Calculated properties

When BaMgCu2P2 [P-3m1] is calculated with PET-MAD-S 1.6 (machine-learned potential) (remark: without LO-TO splitting), the highest zone-center phonon frequency is 269 cm⁻¹.

When Hf4TiS6Se4 [P3m1] (-1% uniaxial strain along [1-100]) is calculated with r2SCAN+D3(BJ), the lattice constant a is 3.616 Å, the lattice constant c is 29.92 Å, the density is 6.189 g/cm³, the mean distance to the nearest neighbour is 2.541 Å, the shortest distance from Se to its first shell of neighbours is 2.567 Å and the longest distance from Se to its first shell of neighbours is 2.657 Å.

We ran DFT (PBEsol) on ZrIr2 [Cmmm] and found that its formation energy is -0.79 eV per atom.

When Li2ScGaTe4 [I-4] is calculated with PET-OMat-S (machine-learned potential), the shear modulus (Hill average) is 8.01 GPa, the Young's modulus (Hill average) is 21.66 GPa, the elastic constant C11 is 31.66 GPa, the elastic constant C12 is 19.18 GPa, the elastic constant C13 is 21.44 GPa and the elastic constant C33 is 32.59 GPa.